Simulation summary

mBEEF predicts that Pd2Nb in I4/mmm (remark: doubtful: it includes the strain energy of another functional's geometry) has a formation energy of -0.45 eV/atom.

PBEsol predicts that NiSrSi in P4/nmm has a density of states within about 0.4 eV of the Fermi level of 0.673 states/eV per atom.

HSE06 predicts that a (100)-oriented Rh3MnSc2 surface in Cmmm (6.5 Å thick) has a theoretical band gap of 0.00 eV.

r2SCAN+rVV10 predicts that a neutral Pt-on-Sn antisite (Pt_Sn) in PtSn2Se6 in P-31m (27-atom simulation cell) has a theoretical widest gap near the Fermi level of 0.997 eV and a theoretical gap between filled and empty levels of 0.997 eV.

r²SCAN predicts that Cu3Ni2Co2 in R-3m has a lattice constant a of 2.482 Å, a lattice constant c of 43.35 Å, a density of 9.173 g/cm³, a mean distance to the nearest neighbour of 2.475 Å and a shortest distance between two atoms of 2.470 Å.

optPBE-vdW predicts that a neutral In interstitial in Sc6In2N in Fm-3m (36-atom cell) has a density of states within about 0.4 eV of the Fermi level of 0.927 states/eV per atom.

PBEsol gives a (100)-oriented In2ZnRh2 surface in P4/mbm (13.0 Å thick) a surface energy of 1.84 J/m2.

r²SCAN predicts that W incorporated on the Ti sublattice (W_Ti) (site 2 of 2) in NbTi3Ge8 in C222 (1 of 6 replaced) has a substitution energy of 1.96 eV.

PBEsol predicts that Sc3SbTe2 in C2/c has a formation energy of -1.12 eV/atom.

PBEsol gives CrGeO4 in I41md a transverse speed of sound in a polycrystal of 4.819 km/s and an elastic Debye temperature of 758.1 K.

PBEsol gives FeZr3N in Cmcm a bulk modulus of 175 GPa.

LDA gives Hf substituting for Mg in zinc-blende MgSe in F-43m (1 in 27) (remark: doubtful: the moment doesn't fit the electron count, so bands are partly filled on this k-mesh) a theoretical widest gap near the Fermi level of 2.370 eV and a theoretical gap between filled and empty levels of 0.000 eV. Experiment gives undoped MgSe (zinc blende, F-43m) a band gap of 4.05 eV (300 K).